Computed values

* CuCo(PO$_4$)$_2$ [P2$_1$/m, monoclinic]: r2SCAN+U energy offset ΔE to the next same-spin valence band 0.01 eV